## BaAu2Zn3 (C2/m), (001) surface
the study of adsorption in BEEF-vdW (on RPBE's structures) results
BEEF-vdW ensemble standard deviation of the OH adsorption energy: 0.34 eV
BEEF-vdW ensemble spread of the Cl* binding energy: 0.28 eV
BEEF-vdW error estimate for the adsorption energy of Cl relative to that of OH: 0.10 eV

## LaPtSn2 (Immm)
r2SCAN+rVV10 results
crystal elongation from the Wulff construction: 1.17
flatness of the minimum-surface-energy crystal shape: 1.13
Wulff area fraction of the main facet family: 27 %
average surface energy γ_avg of the Wulff particle: 1.112 J m-2
energy of formation of a 5 nm nanocrystal: -0.754 eV per atom
sphericity of the equilibrium crystal shape: 0.94

## chalcopyrite AgInS2 (I-42d)
HSE06 results
computed smallest valence-to-conduction band separation at the same k-point: 1.48 eV
computed SOC-corrected band gap: 1.47 eV
experimental value: band gap 1.87 eV (tetragonal chalcopyrite), band gap 1.9 eV (chalcopyrite, direct, at unspecified low temperature, electroreflectance)

## Ba2ZnMoO6 (Fm-3m)
HSE06 results
computed smallest valence-to-conduction band separation at the same k-point: 3.67 eV
computed SOC-corrected band gap: 3.62 eV

## (10-13) Fe3AlSi2 surface (P-3m1), no spin
r2SCAN results
γ_surf: 2.70 J m-2

## (110) ZnBeGe2N4 surface (Pc)
r2SCAN results
remark: may be polar
γ_surf: 2.00 J m-2

## Cu6Zn3Sn3Se4S8 (Cm)
HSE06 results
net magnetization: 0.00 μB/atom

## Al32Ge16SeS15 (P-4)
r2SCANh results
volume per atom: 21.9 Å3/atom